[DD-RSH-CAM] zinc-blende cadmium(II) telluride, substitutional K on the Cd site: nearest-neighbor K-Te distance (charge state +1) = 3.40 Å, off-centre displacement of the K atom at charge +1 = 1.52 Å, nearest-neighbor K-Te distance (charge state -1) = 3.11 Å, off-centre displacement of the K atom at charge -1 = 2.18 Å